- Ti3Mo3Ge2Si (space group P31m), neutral Ge vacancy, 27-atom cell, from the pure elements: GGA-PBEsol ΔE_f 3.3 eV
- Hg3As2Cl2 (space group P-1), neutral V_As center, vs. pure elements, 35 atoms/cell: r2SCAN+D4 (remark: doubtful: it includes the strain energy of another functional's geometry) ΔE_f 1.3 eV
- ScNiAl intermetallic (space group P31m), neutral V_Ni center (6-fold site), vs. pure elements, 27 atoms/cell: GGA-PBEsol ΔE_f 1.2 eV
- MnFe8Pt2Pd intermetallic (space group Pm), neutral V_Fe center (site 1 of 5), vs. pure elements, 24 atoms/cell: HSE (remark: not the ground state; doubtful: it includes the strain energy of another functional's geometry) ΔE_f 1.1 eV
- Ag7Cu2 intermetallic (space group R-3), neutral Cu_i center, Cu-rich limit, 36-atom supercell: DFT-LDA (remark: doubtful: it includes the strain energy of another functional's geometry) ΔE_f 0.8 eV
- Fe6PtNi5 intermetallic (space group Cmmm), neutral V_Fe center (next to 4 Fe, 6 Ni and 2 Pt), vs. pure elements, 36 atoms/cell: HSE (remark: doubtful: it includes the strain energy of another functional's geometry) ΔE_f 1.2 eV
- LuSi2NbO8 (space group I-4), neutral V_Nb center, vs. pure elements, 48 atoms/cell: r2SCAN+rVV10 ΔE_f 17.9 eV
- Al8PAs5Sb2 (space group Cm), neutral V_Al center (site 3 of 8), vs. pure elements, 32 atoms/cell: r²SCAN ΔE_f 4.4 eV
- strontium zinc gallium germanide (Sr2ZnGa4Ge3) (space group P-4m2), neutral V_Ga center (site 3 of 3), vs. pure elements, 30 atoms/cell: GGA-PBEsol ΔE_f 0.8 eV
- barium copper silicide (BaCu2Si) (space group R-3m), neutral V_Cu center, vs. pure elements, 32 atoms/cell: r2SCAN+SOC (remark: doubtful: it includes the strain energy of another functional's geometry) ΔE_f 0.6 eV
- Pd13Ag3 (space group Amm2), neutral Pd vacancy (site 4 of 7), 32-atom cell, Pd-rich: r²SCAN ΔE_f 1.2 eV
- InAlAsSb (space group P3m1), neutral In_As center (next to 1 Al and 3 In), vs. pure elements, 32 atoms/cell: HSE (remark: doubtful: it includes the strain energy of another functional's geometry) ΔE_f 2.7 eV
- cesium rubidium platinum carbide (CsRbPtC2) (space group P3m1), neutral Cs_Rb center, vs. pure elements, 30 atoms/cell: GGA-PBEsol ΔE_f -0.1 eV
- Pb3Cd3S5Se (space group P1), neutral Se interstitial, 24-atom cell, from the pure elements: HSE ΔE_f 1.5 eV
- zirconium zinc nitride (Zr8ZnN4) (space group P-1), neutral V_N center, vs. pure elements, 26 atoms/cell: BLYP (remark: doubtful: it includes the strain energy of another functional's geometry) ΔE_f 4.0 eV
- vanadium phosphide (V5P3) (space group P63/mcm), neutral P_V center (8-fold site), P-rich limit, 32-atom supercell: GGA-PBEsol ΔE_f 1.4 eV
- Hf3ZrS5Te3 (space group Pm), neutral S vacancy (site 3 of 5), 24-atom cell, from the pure elements: MACE-MPA-0+D3(BJ) (machine-learned potential) ΔE_f 4.0 eV
- yttrium nickel silicide (Y2NiSi3) (space group P6/mmm), neutral V_Y center (next to 12 Si), vs. pure elements, 24 atoms/cell: PET-OMat-S (machine-learned potential) ΔE_f 4.0 eV
- cubic perovskite KNiF3, neutral V_Ni center, vs. pure elements, 40 atoms/cell: WC (remark: doubtful: it includes the strain energy of another functional's geometry) ΔE_f 2.1 eV
- Ti5Ge3N (space group P63/mcm), neutral Ti vacancy (8-fold site), 36-atom cell, from the pure elements: r2SCAN+D3(BJ)-ATM ΔE_f 2.4 eV
- cesium silver zirconium fluoride (CsAgZrF6) (space group P312), neutral H_i center, vs. pure elements, 27 atoms/cell: DFT-LDA (remark: doubtful: it includes the strain energy of another functional's geometry) ΔE_f 0.9 eV
- Ga3Al3N5As (space group P3m1), neutral F_i center, vs. pure elements, 48 atoms/cell: r2SCAN+SOC ΔE_f -3.9 eV
- Y2RuIr3Ga4 intermetallic (space group P-4m2), neutral Ir_Ga center (site 1 of 3), vs. pure elements, 30 atoms/cell: PET-OMAD-S (machine-learned potential) ΔE_f 1.6 eV
- titanium tungsten molybdenum boride (Ti3WMo2B4) (space group Amm2), neutral V_B center (site 1 of 3), vs. pure elements, 30 atoms/cell: GGA-PBEsol ΔE_f 2.9 eV